Calculated properties

DFT (PBEsol) run on C15 Laves phase BaPd2 [Fd-3m], r2SCAN structure finished: ρ₀λ product (constant mean free path approximation) = 50.8 ×10⁻¹⁶ Ω m²
DFT (PBEsol) run on Cs [Fm-3m], r2SCAN structure finished: ρ₀λ product (constant mean free path approximation) = 31.9 ×10⁻¹⁶ Ω m²
r2SCAN meta-GGA run on hafnium indium carbide MAX phase, cell and coordinates from the r²SCAN meta-GGA finished: ρ₀λ product along a (constant mean free path approximation) = 15.2 ×10⁻¹⁶ Ω m², resistivity–mean free path product for transport along c, constant-λ approximation = 64.3 ×10⁻¹⁶ Ω m², ρ0λ from the directionally averaged conductivity in the constant-mean-free-path approximation = 20.4 ×10⁻¹⁶ Ω m²
HSE06 hybrid DFT run on Au1 Ba1 [Pnma], relaxed using the r2SCAN functional, b the shortest axis and a the longest finished: ρ₀λ product along a (constant mean free path approximation) = 30.7 ×10⁻¹⁶ Ω m², ρ₀λ product along b (constant mean free path approximation) = 21.5 ×10⁻¹⁶ Ω m², resistivity–mean free path product for transport along c, constant-λ approximation = 29.4 ×10⁻¹⁶ Ω m², ρ0λ from the directionally averaged conductivity in the constant-mean-free-path approximation = 26.5 ×10⁻¹⁶ Ω m²
r2SCAN meta-GGA run on Ge3 La2 Li2 [Cmcm], structure optimized with r2SCAN, axes chosen so that b > c > a finished: ρ₀λ product along a (constant mean free path approximation) = 59.3 ×10⁻¹⁶ Ω m², ρ₀λ product along b (constant mean free path approximation) = 167 ×10⁻¹⁶ Ω m², resistivity–mean free path product for transport along c, constant-λ approximation = 57.3 ×10⁻¹⁶ Ω m², ρ0λ from the directionally averaged conductivity in the constant-mean-free-path approximation = 74.4 ×10⁻¹⁶ Ω m²
DFT (PBEsol) run on Ir1 Zr1 [Cmcm], structure optimized with r2SCAN, axes chosen so that b > c > a finished: ρ₀λ product along a (constant mean free path approximation) = 9.72 ×10⁻¹⁶ Ω m², ρ₀λ product along b (constant mean free path approximation) = 42.8 ×10⁻¹⁶ Ω m², resistivity–mean free path product for transport along c, constant-λ approximation = 20.1 ×10⁻¹⁶ Ω m², ρ0λ from the directionally averaged conductivity in the constant-mean-free-path approximation = 17.0 ×10⁻¹⁶ Ω m²
LAK run on rutile-type tantalum dioxide, cell and coordinates from the r²SCAN meta-GGA (remark: the lattice has imaginary phonons at 295 K in one or more functionals) finished: ρ₀λ product along a (constant mean free path approximation) = 24.6 ×10⁻¹⁶ Ω m², resistivity–mean free path product for transport along c, constant-λ approximation = 6.49 ×10⁻¹⁶ Ω m², ρ0λ from the directionally averaged conductivity in the constant-mean-free-path approximation = 12.8 ×10⁻¹⁶ Ω m²
LAK run on Bi2 Pd3 S2 [I213], cell and coordinates from the r²SCAN meta-GGA finished: ρ₀λ product (constant mean free path approximation) = 29.5 ×10⁻¹⁶ Ω m²
DFT (PBEsol) run on Pt3 Sc2 Si2 [Pbam], relaxed using the r2SCAN functional, c the shortest axis and b the longest finished: ρ₀λ product along a (constant mean free path approximation) = 115 ×10⁻¹⁶ Ω m², ρ₀λ product along b (constant mean free path approximation) = 46.0 ×10⁻¹⁶ Ω m², resistivity–mean free path product for transport along c, constant-λ approximation = 35.0 ×10⁻¹⁶ Ω m², ρ0λ from the directionally averaged conductivity in the constant-mean-free-path approximation = 50.8 ×10⁻¹⁶ Ω m²
r2SCAN meta-GGA run on In1 Pd1 Y1 [P-62m], cell and coordinates from the r²SCAN meta-GGA finished: ρ₀λ product along a (constant mean free path approximation) = 23.0 ×10⁻¹⁶ Ω m², resistivity–mean free path product for transport along c, constant-λ approximation = 9.74 ×10⁻¹⁶ Ω m², ρ0λ from the directionally averaged conductivity in the constant-mean-free-path approximation = 15.8 ×10⁻¹⁶ Ω m²
DFT (PBEsol) run on Au3 K2 [Immm], crystal structure from r²SCAN, cell edges a, b, c in order of increasing length finished: ρ₀λ product along a (constant mean free path approximation) = 21.1 ×10⁻¹⁶ Ω m², ρ₀λ product along b (constant mean free path approximation) = 20.4 ×10⁻¹⁶ Ω m², resistivity–mean free path product for transport along c, constant-λ approximation = 59.0 ×10⁻¹⁶ Ω m², ρ0λ from the directionally averaged conductivity in the constant-mean-free-path approximation = 26.5 ×10⁻¹⁶ Ω m²
r2SCAN meta-GGA run on Au1 In1 Li2 [F-43m] (remark: not checked against measurements) finished: ρ₀λ product (constant mean free path approximation) = 9.86 ×10⁻¹⁶ Ω m²
r2SCAN meta-GGA run on Au1 Cu1 Sn1 [I4/mmm], cell and coordinates from the r²SCAN meta-GGA finished: ρ₀λ product along a (constant mean free path approximation) = 9.41 ×10⁻¹⁶ Ω m², resistivity–mean free path product for transport along c, constant-λ approximation = 15.9 ×10⁻¹⁶ Ω m², ρ0λ from the directionally averaged conductivity in the constant-mean-free-path approximation = 10.9 ×10⁻¹⁶ Ω m²
HSE06 hybrid DFT run on B4 Lu1 Ru1 [Pbam], relaxed using the r2SCAN functional, c the shortest axis and b the longest finished: ρ₀λ product along a (constant mean free path approximation) = 32.0 ×10⁻¹⁶ Ω m², ρ₀λ product along b (constant mean free path approximation) = 39.6 ×10⁻¹⁶ Ω m², resistivity–mean free path product for transport along c, constant-λ approximation = 39.8 ×10⁻¹⁶ Ω m², ρ0λ from the directionally averaged conductivity in the constant-mean-free-path approximation = 36.7 ×10⁻¹⁶ Ω m²
r2SCAN + spin-orbit coupling run on B1 Lu1 Pt2 [P6222], cell and coordinates from the r²SCAN meta-GGA finished: ρ₀λ product along a (constant mean free path approximation) = 84.7 ×10⁻¹⁶ Ω m², resistivity–mean free path product for transport along c, constant-λ approximation = 74.7 ×10⁻¹⁶ Ω m², ρ0λ from the directionally averaged conductivity in the constant-mean-free-path approximation = 81.0 ×10⁻¹⁶ Ω m²
r2SCAN meta-GGA run on Cu2TiAl [Fm-3m], r2SCAN structure finished: ρ₀λ product (constant mean free path approximation) = 11.5 ×10⁻¹⁶ Ω m²
DFT (PBEsol) run on P1 Pd5 Zn1 [P4/mmm] (remark: not checked against measurements) finished: ρ₀λ product along a (constant mean free path approximation) = 16.4 ×10⁻¹⁶ Ω m², resistivity–mean free path product for transport along c, constant-λ approximation = 11.6 ×10⁻¹⁶ Ω m², orientation-averaged ρ₀λ figure of merit in the constant-mean-free-path approximation = 14.4 ×10⁻¹⁶ Ω m²
HSE06 hybrid DFT run on CaF2-type PtGa2, cell and coordinates from the r²SCAN meta-GGA finished: ρ₀λ product (constant mean free path approximation) = 8.09 ×10⁻¹⁶ Ω m²
r2SCAN meta-GGA run on half-Heusler MgNiBi (remark: not checked against measurements) finished: ρ₀λ product (constant mean free path approximation) = 11.2 ×10⁻¹⁶ Ω m²
LAK run on Al2 Ca1 Ge2 [P-3m1], cell and coordinates from the r²SCAN meta-GGA (remark: its Fermi surface is small, so slight doping could change this greatly) finished: ρ₀λ product along a (constant mean free path approximation) = 573 ×10⁻¹⁶ Ω m², resistivity–mean free path product for transport along c, constant-λ approximation = 1490 ×10⁻¹⁶ Ω m², ρ0λ from the directionally averaged conductivity in the constant-mean-free-path approximation = 721 ×10⁻¹⁶ Ω m²
r2SCAN + spin-orbit coupling run on ScCu2 [I4/mmm] (remark: not checked against measurements) finished: ρ₀λ product along a (constant mean free path approximation) = 13.1 ×10⁻¹⁶ Ω m², resistivity–mean free path product for transport along c, constant-λ approximation = 15.9 ×10⁻¹⁶ Ω m², orientation-averaged ρ₀λ figure of merit in the constant-mean-free-path approximation = 14.0 ×10⁻¹⁶ Ω m²
r2SCAN + spin-orbit coupling run on Ba1 In4 Ir1 [Pmma], relaxed using the r2SCAN functional, b the shortest axis and a the longest finished: ρ₀λ product along a (constant mean free path approximation) = 37.1 ×10⁻¹⁶ Ω m², ρ₀λ product along b (constant mean free path approximation) = 21.1 ×10⁻¹⁶ Ω m², resistivity–mean free path product for transport along c, constant-λ approximation = 40.6 ×10⁻¹⁶ Ω m², ρ0λ from the directionally averaged conductivity in the constant-mean-free-path approximation = 30.3 ×10⁻¹⁶ Ω m²
HSE06 hybrid DFT run on Ag5 Ba1 [P6/mmm] (remark: not checked against measurements) finished: ρ₀λ product along a (constant mean free path approximation) = 21.3 ×10⁻¹⁶ Ω m², resistivity–mean free path product for transport along c, constant-λ approximation = 8.87 ×10⁻¹⁶ Ω m², orientation-averaged ρ₀λ figure of merit in the constant-mean-free-path approximation = 14.5 ×10⁻¹⁶ Ω m²
DFT (PBEsol) run on La2Rh2In [P4/mbm], r2SCAN structure finished: ρ₀λ product along a (constant mean free path approximation) = 30.7 ×10⁻¹⁶ Ω m², resistivity–mean free path product for transport along c, constant-λ approximation = 16.2 ×10⁻¹⁶ Ω m², ρ0λ from the directionally averaged conductivity in the constant-mean-free-path approximation = 23.6 ×10⁻¹⁶ Ω m²
TASK run on AuCu3-type ScGa3 (remark: not checked against measurements) finished: ρ₀λ product (constant mean free path approximation) = 9.44 ×10⁻¹⁶ Ω m²
LAK run on fluorite-type CoSi2 [Fm-3m], r2SCAN structure finished: ρ₀λ product (constant mean free path approximation) = 9.41 ×10⁻¹⁶ Ω m²
r2SCAN + spin-orbit coupling run on Y3Pt2Ga9 [Immm], r2SCAN structure, axes a < b < c finished: ρ₀λ product along a (constant mean free path approximation) = 16.0 ×10⁻¹⁶ Ω m², ρ₀λ product along b (constant mean free path approximation) = 18.6 ×10⁻¹⁶ Ω m², resistivity–mean free path product for transport along c, constant-λ approximation = 37.4 ×10⁻¹⁶ Ω m², ρ0λ from the directionally averaged conductivity in the constant-mean-free-path approximation = 21.0 ×10⁻¹⁶ Ω m²
r2SCAN meta-GGA run on B2 PdAl, cell and coordinates from the r²SCAN meta-GGA finished: ρ₀λ product (constant mean free path approximation) = 8.11 ×10⁻¹⁶ Ω m²
DFT (PBEsol) run on Ru3 Sn7 [Im-3m], cell and coordinates from the r²SCAN meta-GGA finished: ρ₀λ product (constant mean free path approximation) = 25.4 ×10⁻¹⁶ Ω m²
DFT (PBEsol) run on Ba3 Hg10 In1 [Immm], crystal structure from r²SCAN, cell edges a, b, c in order of increasing length finished: ρ₀λ product along a (constant mean free path approximation) = 23.3 ×10⁻¹⁶ Ω m², ρ₀λ product along b (constant mean free path approximation) = 38.2 ×10⁻¹⁶ Ω m², resistivity–mean free path product for transport along c, constant-λ approximation = 26.7 ×10⁻¹⁶ Ω m², ρ0λ from the directionally averaged conductivity in the constant-mean-free-path approximation = 28.1 ×10⁻¹⁶ Ω m²
r2SCAN + spin-orbit coupling run on B2 Ba1 Rh2 [I4/mmm], cell and coordinates from the r²SCAN meta-GGA finished: ρ₀λ product along a (constant mean free path approximation) = 24.2 ×10⁻¹⁶ Ω m², resistivity–mean free path product for transport along c, constant-λ approximation = 46.9 ×10⁻¹⁶ Ω m², ρ0λ from the directionally averaged conductivity in the constant-mean-free-path approximation = 28.8 ×10⁻¹⁶ Ω m²
r2SCAN + spin-orbit coupling run on Ga4 Ni1 Y1 [Cmcm], structure optimized with r2SCAN, axes chosen so that b > c > a finished: ρ₀λ product along a (constant mean free path approximation) = 13.1 ×10⁻¹⁶ Ω m², ρ₀λ product along b (constant mean free path approximation) = 25.2 ×10⁻¹⁶ Ω m², resistivity–mean free path product for transport along c, constant-λ approximation = 14.3 ×10⁻¹⁶ Ω m², ρ0λ from the directionally averaged conductivity in the constant-mean-free-path approximation = 16.1 ×10⁻¹⁶ Ω m²